DFT results

crystal & space group & case & functional & remark & result \\
\hline
gas-phase CFBrI2 fragmenting into CBrI2 and atomic fluorine & - & - & ωB97M-V//ωB97X-D3(BJ) & not checked against measurements & bond dissociation energy at 0 K 4.35 eV \\
beta-Si3N4 & - & Re-for-Si substitution (Re_Si) & HSE06 & - & emission width at 300 K (hole capture at charge -1) 0.60 eV \\
amorphous SiO2 containing one OH for every six silicon atoms (simulated as Si36O75H6) & - & one CO2 molecule & transition-state theory on rev-vdW-DF2 on r2SCAN+rVV10 geometries & not checked against measurements; the glass is a bond-switching model; may hold only below about 10^4 Pa; uncertain by an order of magnitude or more; a real film may be far more permeable; in some cells a lower path may be missing & log10 of the permeability in mol/(m s Pa) (dilute gas, 25 °C, median over 5 cells) -25.6 \\
(100) surface of β-ZrF4 & - & reaction Zr* + 4 F* + 4 Hhfac(g) → Zr vacancy + Zr(hfac)4(g) + 4 HF(g) at a top Zr atom (originally bonded to 6 F), lateral cell area of 1.54 nm² & rev-vdW-DF2//r2SCAN+rVV10 & r2SCAN+rVV10 missed its lab check on which materials etch & overall reaction energy per atom removed 2.36 eV \\
As3≡Ga• dangling bond near the HfO2/GaAs(110) interface & - & depth 0.9 Å in GaAs from interface 1, upper GaAs(110)/HfO2 interface & TASK & one site in one model; the same calculation in HSE06 failed its lab check on Si and SiC & transition level above valence band of GaAs (+1/0) 0.87 eV; transition level above valence band of GaAs (0/-1) 1.14 eV \\
monoclinic (P21/c) ZrO2 with In on 3.12% of the cation sites and Nb on 3.12% of the cation sites & - & stress-free, one quasi-random Zr30InNbO64 cell & HSE06 & - & mean static permittivity (at fixed strain) 19.6; lowest principal static permittivity (at fixed strain) 16.4; middle principal static permittivity (at fixed strain) 20.4; highest principal static permittivity (at fixed strain) 22.2 \\
pristine W(110) compared with an amorphous Si3N4 surface carrying 4.3 NH2 and 4.3 NH groups per nm² & - & initial uptake of tetrakis(tert-butoxo)hafnium after the inhibitor bis(dimethylamino)dimethylsilane (100 Pa; a layer with a one-molecule gap in each cell wherever it stays), partial pressure of the precursor: 10 Pa & transition-state theory on rev-vdW-DF2//r2SCAN+rVV10 (no better than guessing on published processes) & this method missed its lab check on sticking probabilities; first steps on ideal surfaces, not a film's selectivity; one patch of a glass that a learned potential made; the slab has a lower form; this approach missed its lab check on selectivity; uptake on W(110) is rough & log10 of the uptake rate on W(110) over that on Si3N4 (150 °C) -6.9; log10 of the uptake rate on W(110) over that on Si3N4 (250 °C) -5.6; log10 of the uptake rate on W(110) over that on Si3N4 (350 °C) -4.8 \\
an extra Co atom in amorphous SiO2 & - & charge +1, Fermi level at mid-gap, mean over cells' lowest sites & PBEsol on r2SCAN geometries & not checked against measurements; a learned potential made the glass & solution energy (against bulk Co) 3.55 eV; solution energy (against a free Co atom) -2.27 eV \\
gas-phase ion-pair formation e⁻ + SiCl3(OtBu) → SiCl2(OtBu)⁺ + Cl⁻ + e⁻ & - & - & PBE0-D3(BJ)//ωB97X-D3(BJ) & not checked against measurements & thermochemical threshold energy at 0 K 8.18 eV \\
interstitial H near a-SiO2 on a-InGaZnO4, model 2 & - & on the a-SiO2 side, 5.0 Å from interface 2, bonds: 1 O at charge +1, 1 Si at charge -1 & HSE06 & one site in one model; a metastable level; this method missed its lab check; includes rebonding & vertical level above valence band of amorphous InGaZnO4 (charge 0 to -1) 3.35 eV; relaxation energy after the vertical transition (charge 0 to -1) 1.53 eV; vertical level above valence band of amorphous InGaZnO4 (charge -1 to 0) 0.25 eV; relaxation energy after the vertical transition (charge -1 to 0) 1.57 eV; mass-weighted displacement ΔQ between the charge states (0/-1) 4.6 amu^½ Å \\
aluminum-doped HfO2 in the polar Pca2_1 phase, Al on 6.25% of cation sites with compensating V_O on 1.56% of O sites & - & (001) layer biaxially strained by -3%, one Hf30Al2O63 quasirandom cell, no configurational averaging & r2SCAN+rVV10 & not checked against measurements & mean static permittivity (at fixed strain) 21.0; static permittivity normal to the film (at fixed strain) 24.9; mean optical permittivity 4.67; static permittivity along the long axis a (at fixed strain) 17.7; static permittivity along b (at fixed strain) 20.4; static permittivity along the polar axis c (at fixed strain) 24.9 \\
bare (110) face of NiAl & - & C atom (in CH3Cl2Si; bonded to 3 H and Si) of reacted SiMeCl3 (split into CH3Cl2Si (on Ni) and Cl (on Al and Ni)), at a coverage of 1.08/nm² & PBEsol ΔSCF on r2SCAN+rVV10 geometries & not checked against measurements; other products may be lower & core-level C 1s binding-energy shift (relative to C bonded to 3 H and Si in gaseous SiMeCl3, after adding the adsorbate-free surface's work function) -2.08 eV \\
amorphous InGaZnO4 of low density (5.24 g/cm³) & - & Ga atom (bonded to 4 O; 3.42 Å from the defect) at interstitial H (charge -1; as H on metal; nearest metals In at 1.8 Å, In at 1.9 Å, Zn at 2.6 Å, Ga at 2.8 Å and In at 3.4 Å) & LAK on r2SCAN geometries & such values missed their lab check; a learned potential made the glass; usually not the lowest form at this charge; includes a lasting rearrangement of the glass & quadrupole coupling C_Q of ⁷¹Ga 13.1 MHz \\
wurtzite GaN & - & Ni-for-Ga substitution (Ni_Ga), most favourable atomic arrangement for each defect charge & DD-r2SCAN & not checked against measurements & relaxation volume (charge -1, Fermi level at the valence band top) 1.8 Å³; relaxation volume (charge -1, Fermi level at the conduction band bottom) -4.2 Å³; slope of the formation energy with tensile biaxial strain in the (001) plane (charge -1, Fermi level at the valence band top) -23 meV/%; slope of the formation energy with tensile strain under uniaxial stress along [100] (charge -1, Fermi level at the valence band top, minimum over orientations) -15 meV/%; slope of the formation energy with tensile strain under uniaxial stress along [100] (charge -1, Fermi level at the valence band top, maximum over orientations) 6 meV/% \\
P at the coincidence interface of Ir(111) with bcc Ta(110) & - & substituting on the most compressed Ir site, one solute atom per 0.77 nm², matched at 6:5 surface cells, rotated by 19.5°, Ta strained by 0.8% and -1.3% & r2SCAN & not checked against measurements; an idealized interface, with no sites tried inside the Ta & segregation energy from a substitutional site in bulk Ir (negative if bound) -0.57 eV \\
RuSi & Pm-3m, #221 & (111) face, relaxed 1×1 slab with Ru and Si terminations, thickness 16.8 Å, interlayer spacing at the cut 0.84 Å, Si-terminated surface, Ru at a depth of 2.48 Å from the outermost atom & r2SCAN & - & outward displacement from the bulk site -0.04 Å; lateral displacement from the bulk site 0.00 Å; Bader charge -0.76 e; shortest Ru-Si distance 2.479 Å \\